Computed values

Calculations on BiFeO4(310) surface [I4_1md] with r2SCAN+U+rVV10 (remark: may be polar) yield a surface energy γ of 1.3 J/m^2.
Calculations on MgZn2CrN4 [I-42m] with r2SCAN yield a formation energy from the elements of -0.5 eV atom⁻¹.
Calculations on La3NTe3(11-1) surface [C2/m] with r2SCAN+rVV10 yield a surface energy γ of 0.6 J/m^2.
Calculations on Rb2PdGeO4(101) surface [P4_2/n] with r2SCAN yield a surface energy γ of 0.5 J/m^2.
With r2SCAN, we obtain for Rb2ZnSiH6 [P6_3mc] a bulk modulus B_0 of 7 GPa.
With r2SCAN, we obtain for AlRhF6 [P2_1/c] a magnetic moment of 0.0 μB/atom.
With the study of doping limits (r2SCAN, against HSE06's band edges), we obtain for strontium germanate [Pm-3m] an E_F − E_V at the p-type doping limit of 0.95 eV and an n-type doping limit below the CBM of -1.67 eV.
With HSEsol, we obtain for AgMg26Se26At [R3m] a magnetic moment of 0.0 μB/atom.
Calculations on ScGeV2N2 [P6_3/mmc] with r2SCAN yield a formation energy from the elements of -1.3 eV atom⁻¹.
Calculations on a neutral oxygen-site vacancy (V(O)) in PdZrO4 [P2/c] (O-rich conditions) with r2SCAN yield a formation energy of 2.3 eV.
Calculations on Gd3AuO6 [P-1] with r2SCAN yield a site magnetic moment (max.) of 6.86 μ_B, a J_s of 0.00 T and a lowest energy among non-FM spin configurations, referenced to FM of -4 meV per magnetic atom.
Calculations on Nb5Te2Br8 [C2/m] with r2SCAN+D4 yield a mass density of 5.83 g/cm^3.
With PBE0, we obtain for GdAl23Ge6O48 [Pm] a theoretical electronic band gap of 6.4 eV.
With the study of a magnetic slab (r2SCAN), we obtain for MnCo2As [Fm-3m] a surface enhancement of the magnetic moment of the most magnetic element of 0.37 μ_B.
Calculations on TlLaO2 [R-3m] with r2SCAN+rVV10 yield a mass density of 8.22 g/cm^3, a formation energy ΔE_cp relative to the most competing phases of 116 meV per atom and a cohesive energy of the solid of 5.55 eV atom⁻¹.
With r2SCAN, we obtain for La3Th2Ge3 [P6_3/mcm] a magnetic moment of 0.3 μB/atom.
Calculations on TbNiRhAs2(101) surface [P4/nmm] (NM calculation) with r2SCAN yield a surface energy γ of 1.1 J/m^2.
Calculations on Zr19C16As4 [C2/m] with r2SCAN yield a formation energy ΔE_cp relative to the most competing phases of 50 meV per atom and a density of states at the Fermi energy of 0.27 per eV per atom.
Calculations on CsTi2W5Si14N28 [Pm] with r2SCAN yield a cell volume per atom of 13 Å³/atom.
With r2SCAN+rVV10, we obtain for La4InTe3 [Pm-3m] a shear modulus G of 30 GPa and an E-modulus of 75 GPa.
With r2SCAN+rVV10, we obtain for β-magnesium molybdate(110) surface [C2/m] a surface energy γ of 0.5 J/m^2.
Calculations on the (001) surface of Li6Rh4Pt8Ge3Si3 [P4/mmm] with RPBE yield an E_ad of O using RPBE of 0.54 eV, a DFT-RPBE CO adsorption energy of -0.47 eV and a RPBE-calculated ΔE_ads(O) − ΔE_ads(CO) of 1.01 eV.
Measurements on TiO (phase not stated) find a work function of 4.7 eV (photoemission spectroscopy). Calculations on monoclinic titanium monoxide(010) surface with r2SCAN yield a work function φ of 2.7 eV.
Calculations on Ti2Ir2Au2Al [I4/mmm] with r2SCAN yield a shear modulus G of 81 GPa and an E-modulus of 212 GPa.
With a search for surface states (r2SCAN), we obtain for CuAlSi2P4 [I-4] (remark: may differ on a face or cut of like energy) a theoretical portion of the bandgap spanned by surface states of 0.97 eV, a theoretical extent of occupied surface states into the band gap of 0.29 eV and a theoretical in-gap extent of unoccupied surface states below the bulk CBM of 0.68 eV.
With r2SCAN, we obtain for a neutral platinum-site vacancy (V(Pt)) in Pt3Zn7 [Imm2] a change in total cell magnetization due to one vacancy of 0.00 μ_B.
With r2SCAN+rVV10, we obtain for Na2Li2Mg2Sn6B9N9Se16 [P-6m2] a cell volume per atom of 19 Å³/atom.
Calculations on vanadium(II) fluoride [Pnma] with r2SCAN yield a formation energy from the elements of -3.0 eV atom⁻¹.
Calculations on rock salt manganese mononitride(100) surface [Fm-3m] (sites: 1) with RPA, on RPBE's structures yield a hydrogen adsorption energy in the random phase approximation of 0.01 eV, a sulfur adsorption energy in the random phase approximation of 0.80 eV and a ΔΔE_ads(H − S) at the RPA level of -0.79 eV.
Calculations on PbMg3Ti4O12 [R-3] with r2SCAN yield a shear modulus G of 38 GPa and an E-modulus of 93 GPa.
Calculations on Cd2Cr3IrSe8 [P4_332] with r2SCAN yield a magnetic moment of 0.6 μB/atom.
Calculations on Ni9Pt4SiTe25(0001) surface [P3] with the study of adsorption in HSE06+D4 (starting from r2SCAN's structures) yield an energy of adsorption of hydrogen from D4-corrected HSE06 of -0.64 eV, an energy of adsorption of sulfur from D4-corrected HSE06 of -0.70 eV and a HSE06-D4 adsorption energy of H relative to that of S of 0.06 eV.